{"formula": "Li2PbNiO4", "sg": "P4122", "xc": "r2SCAN+U", "net spin moment [μ_B/atom]": 0.00}
{"formula": "tristrontium tungstate (Sr3WO6)", "sg": "I41/a", "xc": "r2SCAN+U", "net spin moment [μ_B/atom]": 0.00}
{"formula": "Hg3Ta4O12", "sg": "R3m", "xc": "r2SCAN", "net spin moment [μ_B/atom]": 0.00}
{"formula": "TlNbS3", "sg": "P21/c", "xc": "r2SCAN+rVV10", "net spin moment [μ_B/atom]": 0.00}
{"formula": "MgZnS2", "sg": "P-4m2", "xc": "HSE06", "net spin moment [μ_B/atom]": 0.00}
{"formula": "Sc4SiTe3", "sg": "P2/c", "xc": "r2SCAN", "net spin moment [μ_B/atom]": 0.00}
{"formula": "chalcopyrite zinc germanium arsenide", "xc": "r2SCAN", "net spin moment [μ_B/atom]": 0.00}
{"formula": "GeSi11C12", "sg": "Pm", "xc": "r2SCAN", "net spin moment [μ_B/atom]": 0.00}
{"formula": "Na3MgBiSe", "sg": "Cc", "xc": "r2SCAN+rVV10", "net spin moment [μ_B/atom]": 0.00}
{"formula": "Sn(BF4)2", "sg": "P4/nnc", "xc": "HSE06+D3", "net spin moment [μ_B/atom]": 0.00}
{"formula": "dicobalt arsenide (Co2As)", "sg": "Amm2", "xc": "r2SCAN", "net spin moment [μ_B/atom]": 0.00}
{"formula": "Pt2OS", "sg": "P-4m2", "xc": "r2SCAN", "net spin moment [μ_B/atom]": 0.00}
{"formula": "Mg2NiO4", "sg": "Imma", "xc": "r2SCAN+U", "net spin moment [μ_B/atom]": 0.00}
{"formula": "YScZr2N4", "sg": "P4/mmm", "xc": "r2SCAN", "net spin moment [μ_B/atom]": 0.00}
{"formula": "Ba3InTa4O12", "sg": "Im-3m", "xc": "r2SCAN", "net spin moment [μ_B/atom]": 0.00}
{"formula": "HgSn2Se3", "sg": "C2/c", "xc": "r2SCAN+rVV10", "net spin moment [μ_B/atom]": 0.00}